First-principles data

Sc3Ni7P4 in C2/m | LDA | electronic density of states near the Fermi level (within about 0.4 eV) 0.611 states/eV per atom
V4ZnAlC2 in P-6m2 | r²SCAN+D3(BJ) | theoretical Eg 0.00 eV
Cs2AgCl(001) surface in Cmcm, 14.6 Å film | MACE-MPA-0 (machine-learned potential) | surface energy per unit area 0.15 J/m2
Y6InTe5 in C2/m, neutral Te vacancy (VTe) (site 1 of 3), 36-atom cell | HSE06 | electronic density of states near the Fermi level (within about 0.4 eV) 0.373 states/eV per atom
Cu3AgCd2Si2Te8 in C2 | HSEsol | theoretical Eg 1.14 eV
MgCuVO4 in Cmcm, Cl on the O site (Cl_O) (4-fold site), 1 in 16 | HISS | theoretical maximum bandgap in the neighbourhood of the Fermi energy 3.353 eV | theoretical gap between the highest occupied and lowest unoccupied levels 3.353 eV | total spin moment ms of the cell 1 Bohr magnetons | largest on-site spin moment 0.771 Bohr magnetons
Ge5S2SeTe2(010) surface in Cm, 5.9 Å film | r2SCAN | conduction band minimum below the vacuum level 4.57 eV
Cu4SnSb in F-43m, neutral Sn vacancy, 24-atom cell | r2SCAN | electronic density of states near the Fermi level (within about 0.4 eV) 0.344 states/eV per atom
Sn6Te7S2 in P1 | rev-vdW-DF2 | average volume per atom 29.9 Å³/atom
Ti4SnN2O(11-20) surface in P-6m2, 7.6 Å film | r2SCAN | surface energy per unit area 1.84 J/m2
K2LiRhH6 in Fm-3m | PBEsol | static dielectric constant 22.0
Lu6Al2N in Fm-3m | N12 | electronic density of states near the Fermi level (within about 0.4 eV) 0.741 states/eV per atom
Y4HfRh5(110) surface in P4/mmm, 7.0 Å film | PBEsol | electronic density of states near the Fermi level (within about 0.2 eV) 0.702 states/eV per atom
Mg11YCu in C2/m, neutral Y-on-Cu antisite (YCu), 52-atom cell, from the pure elements | MS-PBEl (remark: doubtful: it includes the strain energy of another functional's geometry) | formation energy E_f 1.18 eV
Ti3MnPd4(110) surface in P4/mmm, 4.4 Å film | r2SCAN (remark: doubtful) | electronic density of states near the Fermi level (within about 0.2 eV) 0.732 states/eV per atom | spin polarization P close to the Fermi level -26.78 % | largest on-site spin moment 3.254 Bohr magnetons
Ga2SiGeO6 in P31m | LDA (remark: doubtful: it includes the strain energy of another functional's geometry) | energy relative to the composition-weighted average of GaGeO3 and GaSiO3 in their P-31m forms -12.46 meV per atom
Pb5TeSe4 in P-1 | GFN1-xTB (tight binding) | average volume per atom 26.7 Å³/atom
Sc4Ir3Ni in I4/mmm, Co on the Ir site (CoIr) (site 1 of 2), 1 in 12 | PBEsol | electronic density of states near the Fermi level (within about 0.4 eV) 0.446 states/eV per atom
Ga3BP4 in Amm2 | PET-MAD-S 1.6 (machine-learned potential) | polycrystalline longitudinal elastic wave velocity vl 6.386 km/s | transverse sound velocity vt of the polycrystalline aggregate 3.597 km/s | θD from the mean sound velocity 447.6 K
NaGeP in P6_3mc, neutral P vacancy (VP), 24-atom cell | r2SCAN | average nearest-neighbor outward relaxation at the defect site 0.073 Å | max. displacement of host atoms 0.132 Å
PdSi2P3 in Imm2, neutral P vacancy (VP) (next to 1 Pd and 3 Si), 30-atom cell, from the pure elements | PET-OMat-S (machine-learned potential) | formation energy E_f 2.62 eV
Rb4Au2O(010) surface in C2/m, 10.8 Å film | mBEEF | conduction band minimum below the vacuum level 1.88 eV
Y2ZrN3 in P-3m1 | PBEsol | ΔEf -1.90 eV/atom
CrN in I4/mmm, Ni on the Cr site (NiCr), 1 in 16 | HISS | electronic density of states near the Fermi level (within about 0.4 eV) 0.077 states/eV per atom | spin polarization P close to the Fermi level -18.20 % | total spin moment ms of the cell 1.986 Bohr magnetons | largest on-site spin moment 2.623 Bohr magnetons
MgInSiN3 in Cc, Al on the Si site (AlSi), 1 in 8 | r2SCAN | substitutional energy 2.09 eV
Sc4PdCu2Ga in R-3m, neutral Cu-on-Pd antisite (CuPd), 32-atom cell, from the pure elements | PBEsol | formation energy E_f 1.31 eV
BaCaSn in Pnma | HSE06 | average volume per atom 38.4 Å³/atom
Mo2Ru3Co3 in P-6m2, neutral Mo vacancy (VMo) (site 1 of 2), 24-atom cell | PBEsol | electronic density of states near the Fermi level (within about 0.4 eV) 1.222 states/eV per atom | spin polarization P close to the Fermi level -4.96 % | total spin moment ms of the cell 3.656 Bohr magnetons | largest on-site spin moment 0.597 Bohr magnetons
Au3AgSn3 in R-3, (10-11) surface, 12.9 Å film | HSE06 | theoretical Eg 0.00 eV
Sr3CaFe4O12 in Amm2, neutral Sr vacancy (VSr) (site 1 of 3), 40-atom cell | PBEsol (remark: doubtful) | total spin moment ms of the cell 26.13 Bohr magnetons
Ca2VN3 in Cmc2_1, Mo on the vanadium site (Mo_V), 1 in 6 | HSE06 | substitutional energy 2.11 eV
Tl2HSBr in P2_1/m | HSE06 | ΔEf -0.55 eV/atom